Calculated properties

orthorhombic TiTa in Cmmm, uniaxially strained by +3% along [100]; MACE-MPA-0 (machine-learned potential); energy relative to the unstrained cell: -0.199 meV/atom; uniaxial stress, positive in tension: 0.062 GPa